Calculations on Hf3CN2 [C2/m] with TPSS (remark: doubtful: it includes the strain energy of another functional's geometry) yield an energy relative to the C2/m order with 50% unlike pairs of 9.608 meV/atom.